{"compound": "HfTi3O8", "space_group": "P-4m2", "system": "+0.5% biaxial strain in the (100) plane", "method": "SevenNet-0+D3(BJ) (machine-learned potential)", "strain energy [meV per atom]": 0.528, "⟨σ∥⟩ (tension positive) [GPa]": 1.371}